DFT results

InGaZnO$_{4}$ (amorphous), O atom (bonded to 1 In, 1 Ga and 2 Zn; 2.91 Å from the defect) at an O vacancy (charge 0; the missing O was bonded to 2 In, 1 Ga and 1 Zn; nearest metals In at 2.0 Å, In at 2.1 Å, Ga at 2.4 Å, Zn at 2.4 Å and In at 3.2 Å) by LAK on r²SCAN geometries (remark: such values missed their lab check; a learned potential made the glass; the sign means little, as η is near 1) -> ¹⁷O quadrupolar coupling constant C_Q 1.41 MHz
amorphous In-Ga-Zn-O (In:Ga:Zn = 4:2:3), O atom (bonded to 2 In and 1 Zn; to 3 In and 1 Zn without the defect; 1.71 Å from the defect) at interstitial H (charge +1; as a hydroxyl; nearest metals Zn at 2.3 Å, In at 2.6 Å, In at 2.6 Å, Zn at 2.6 Å and In at 3.0 Å) by LAK on r²SCAN geometries (remark: such values missed their lab check; a learned potential made the glass; the structure isn't a minimum in HSE06; includes a lasting rearrangement of the glass) -> ¹⁷O quadrupolar coupling constant C_Q 3.38 MHz
amorphous In-Ga-Zn oxide (In:Ga:Zn = 4:1:1), O atom (bonded to 3 In at 2.05 to 2.11 Å), defect-free, quenched sample 3 by LAK on r²SCAN geometries (remark: such values missed their lab check; a learned potential made the glass) -> ¹⁷O quadrupolar coupling constant C_Q 4.13 MHz
amorphous In-Ga-Zn oxide (In:Ga:Zn = 2:1:1), O atom (bonded to 1 In, 1 Ga and 2 Zn; 2.93 Å from the defect) at an O vacancy holding one H (charge +1; as H on metal; the missing O was bonded to 1 Ga and 2 Zn; nearest metals Ga at 1.9 Å, Zn at 2.0 Å, Zn at 2.8 Å, Zn at 3.0 Å and Zn at 3.3 Å) by LAK on r²SCAN geometries (remark: such values missed their lab check; a learned potential made the glass) -> ¹⁷O quadrupolar coupling constant C_Q 1.80 MHz
amorphous In-Ga-Zn-O (In:Ga:Zn = 1:3:2), O atom (bonded to 2 In and 2 Ga; 3.99 Å from the defect) at interstitial H (charge -1; as a hydroxyl; nearest metals Zn at 2.3 Å, Ga at 2.4 Å, Ga at 2.4 Å, In at 2.8 Å and In at 3.2 Å) by LAK on r²SCAN geometries (remark: such values missed their lab check; a learned potential made the glass; metals trap two of the electrons, and in HSE06 such forms are almost never as stable as charge +1; includes a lasting rearrangement of the glass) -> ¹⁷O quadrupolar coupling constant C_Q -1.51 MHz
amorphous In-Ga-Zn oxide (In:Ga:Zn = 3:2:1), O atom (bonded to 1 In, 2 Ga and 1 Zn at 1.92 to 2.37 Å), defect-free, quenched sample 1 by LAK on r²SCAN geometries (remark: such values missed their lab check; a learned potential made the glass) -> ¹⁷O quadrupolar coupling constant C_Q 2.71 MHz
amorphous In-Ga-Zn-O (In:Ga:Zn = 1:1:2), O atom (bonded to 2 Ga and 1 Zn; 3.88 Å from the defect) at an O vacancy holding two H (charge 0; as two H on metals; the missing O was bonded to 2 In and 2 Zn; nearest metals Zn at 1.8 Å, In at 2.2 Å, In at 2.4 Å, Zn at 3.0 Å and Ga at 3.4 Å) by LAK on r²SCAN geometries (remark: such values missed their lab check; a learned potential made the glass) -> ¹⁷O quadrupolar coupling constant C_Q 4.62 MHz
Ga-Zn-O in the amorphous phase (Ga:Zn at. ratio 5:1), O atom (bonded to 1 Ga and 3 Zn; 2.65 Å from the defect) at an O vacancy (charge 0; the missing O was bonded to 2 Ga and 2 Zn; nearest metals Ga at 1.5 Å, Ga at 1.7 Å, Zn at 2.5 Å, Zn at 2.6 Å and Ga at 3.3 Å) by HSE06 on r²SCAN geometries (remark: such values missed their lab check; a learned potential made the glass) -> ¹⁷O quadrupolar coupling constant C_Q 2.63 MHz
amorphous In-Ga-Zn oxide (In:Ga:Zn = 1:3:6), O atom (bonded to 2 Ga and 1 Zn; 2.91 Å from the defect) at interstitial H (charge +1; as a hydroxyl; nearest metals Zn at 2.5 Å, Zn at 2.5 Å, In at 2.7 Å, Ga at 2.9 Å and Zn at 3.0 Å) by LAK on r²SCAN geometries (remark: such values missed their lab check; a learned potential made the glass; the structure isn't a minimum in HSE06) -> ¹⁷O quadrupolar coupling constant C_Q -4.36 MHz
amorphous In-Ga oxide (In:Ga = 2:1), O atom (bonded to 4 In at 2.09 to 2.28 Å), defect-free, quenched sample 1 by r²SCAN with semicore states (remark: such values missed their lab check; a learned potential made the glass) -> ¹⁷O quadrupolar coupling constant C_Q 1.97 MHz
amorphous In-Ga-Zn-O (In:Ga:Zn = 5:1:6), O atom (bonded to 3 In and 1 Ga; to 2 In and 1 Ga without the defect; 3.46 Å from the defect) at interstitial H (charge +1; as a hydroxyl; nearest metals Zn at 2.5 Å, In at 2.5 Å, Ga at 2.6 Å, Zn at 2.7 Å and Zn at 3.0 Å) by HSE06 on r²SCAN geometries (remark: such values missed their lab check; a learned potential made the glass; includes a lasting rearrangement of the glass) -> ¹⁷O quadrupolar coupling constant C_Q -3.81 MHz
In-Ga-O in the amorphous phase (In:Ga at. ratio 1:1), O atom (bonded to 2 In and 2 Ga; 3.16 Å from the defect) at interstitial H (charge -1; as a hydroxyl; nearest metals Ga at 2.5 Å, In at 2.6 Å, Ga at 2.8 Å, In at 3.2 Å and In at 3.3 Å) by r2SCAN meta-GGA (remark: such values missed their lab check; a learned potential made the glass; metals trap two of the electrons, and in HSE06 such forms are almost never as stable as charge +1) -> ¹⁷O quadrupolar coupling constant C_Q 3.30 MHz, quadrupolar asymmetry parameter η$_{Q}$ 0.33